α-cristobalite SiO2(101) surface with 2.4 trimethylsiloxy groups/nm² and 2.4 OH/nm², etch step (*O)Si(CH3)3 + HF(g) + NH3(g) → *OH + NH3(g) + SiF(CH3)3(g) (HF breaking the last Si-O back bond, with NH3 as the proton's relay), 1.63 nm² cell by r2SCAN+rVV10 → lower bound on the transition state's imaginary frequency 229 cm-1
gaseous EtCOOH, name: propionic acid by binary-encounter-Bethe (BEB) theory on Hartree-Fock orbitals with an ωB97M-V threshold (remark: not checked against measurements) → electron-impact ionization rate coefficient (Maxwellian electrons, kT = 2 eV) 8.9e-17 m³/s, electron-impact ionization rate coefficient (Maxwellian electrons, kT = 3 eV) 9.6e-16 m³/s, electron-impact ionization rate coefficient (Maxwellian electrons, kT = 5 eV) 8.1e-15 m³/s, electron-impact ionization rate coefficient (Maxwellian electrons, kT = 10 eV) 5.2e-14 m³/s
Ga1 In1 O4 Zn1 (P2/m), Li_{Zn}–H_{i} complex, with its cations ordered, net spin 1 μB at charge +1 and 0 μB at charge 0 by DD-r2SCAN → transition level above valence band (+1/0) 0.79 eV, transition level below conduction band (+1/0) 3.29 eV
adlayer of 1,5-cyclooctadiene on the Ir(111) surface, 1.61 nm² cell, cod: 1,5-cyclooctadiene by rev-vdW-DF2 → work function (0.6 per nm²) 4.81 eV, mean Bader charge per adsorbate (0.6 per nm²) -0.04 e, work function (1.2 per nm²) 4.35 eV, mean Bader charge per adsorbate (1.2 per nm²) -0.18 e, work function (1.9 per nm²) 4.05 eV, mean Bader charge per adsorbate (1.9 per nm²) -0.26 e
dimerized Si(100)-(2×1), θ(H) = 1 ML, one H on every dimer atom, reaction Si-H* + Ir(acac)3 → Si-Ir(acac)2* + Hacac (ligand exchange on a hydrogen-ended surface), 1.18 nm² cell by HSE06-D3(BJ)//r2SCAN+rVV10 (remark: not checked against measurements; a structure isn't fully relaxed; crowded by its periodic images) → transition-state energy (relative to the separated reactants) 1.07 eV
bare amorphous HfO2, etch step Br2(g) → Br (on 1 Hf) + Br (on 2 Hf and 1 O) (Br2 breaking its Br-Br bond), 1.19 nm² cell by RPBE//r2SCAN+rVV10 (remark: not checked against measurements; one patch of a glass that a learned potential made) → reaction energy (from the separated reactants to the product) 0.16 eV
manganese at the (10-13)[1-210] symmetric tilt grain boundary in hcp ruthenium, substituting for Ru 3.6 Å from the boundary plane, one solute atom per 0.67 nm² by r2SCAN (remark: this method missed its lab check) → segregation energy from a substitutional site in bulk Ru (negative if bound) 0.01 eV
alpha-Si3N4, Ta_{i} by DD-RSH-CAM (remark: a lower state may be missing; spin-orbit coupling matters here, and is left out; less sure for a partly filled d or f shell; this method missed its lab check) → transition level above valence band (-1/-2) 6.04 eV, transition level below conduction band (-1/-2) 1.22 eV
gaseous VO(OH)2, name: dihydroxooxovanadium by ωB97M-V without VV10//ωB97X-D3(BJ) → dipole moment 0.27 D
a free-standing (001) film of 6 cation layers cut from β (C2/m) Ga2O3, indexed on a 12.2 × 3.0 × 5.8 Å cell, 2×1 cell, with 1 × (O added as a peroxide) on each face per 37 Å² cell by one-shot HSE06 on r2SCAN+rVV10 orbitals and geometries (remark: not checked against measurements; the k-mesh can miss a band edge) → ionisation energy (mean of both faces) 8.05 eV, electron affinity (mean of both faces) 4.64 eV, calculated band gap (counting any surface states) 3.41 eV
F in the core of the Σ5 (001) CSL twist boundary in bcc Mo, interstitial, 1.01 solute atoms per nm² by r2SCAN → shortest F-Mo distance 2.29 Å, Bader charge of the F solute -0.83 e, expansion normal to the boundary, relative to the clean one 0.07 Å
amorphous Sc20Al80, melt-quenched, atoms at rest by LDA + Kubo-Greenwood on PBEsol geometries (remark: the same calculation in r2SCAN missed its lab check on glasses; a learned potential made the glass) → residual resistivity 92.4 μΩ cm
Lu-doped polar orthorhombic ZrO2 (Pca2₁) with Lu on 6.25% of cation sites and charge-compensating vacancies on 1.56% of O sites, (111) film at -2% biaxial strain, one quasi-random Zr30Lu2O63 cell, single domain, axis 1 the long one and 3 along the polarization as counted from fluorite by r2SCAN+rVV10 (remark: not checked against measurements) → elastic constant C11 402 GPa, elastic constant C22 389 GPa, elastic constant C33 378 GPa, elastic constant C23 134 GPa, elastic constant C13 137 GPa, elastic constant C12 176 GPa
gas-phase dissociative ionization e⁻ + Ti(CH2SiMe3)Cl3 → Ti(CH2SiMe3)Cl2⁺ (rearranged) + Cl + 2 e⁻ by r2SCAN-D4//ωB97X-D3(BJ) (remark: not checked against measurements) → thermochemical threshold energy at 0 K 10.94 eV
reaction Zr(CH3)* → Zr(CH2)* + H* on Si-terminated ZrSi2(021) (axes c < a < b) by rev-vdW-DF2 (remark: the barrier may be too low, as DFT didn't follow the whole path) → C-H distance in the transition state (breaking bond) 1.56 Å, magnitude of the transition state's imaginary frequency (rigid slab) 1085 cm-1, net Bader charge on the adsorbate in the transition state 0.12 e, zero-point correction to the forward barrier -0.08 eV